{"formula": "Ba₄O₁₂Pu₃U", "sg": "C2/m, monoclinic", "xc": "r2SCAN", "heat of formation [eV atom⁻¹]": -3.37}
{"formula": "As₄Ni₄Sc₃", "sg": "Pm, monoclinic", "xc": "r2SCAN", "heat of formation [eV atom⁻¹]": -0.90}
{"formula": "PdSbSi", "sg": "P2₁/c, monoclinic", "xc": "r2SCAN", "heat of formation [eV atom⁻¹]": -0.25}
{"formula": "Na3CoCr3Se8", "sg": "R-3m", "xc": "r2SCAN", "heat of formation [eV atom⁻¹]": -0.90}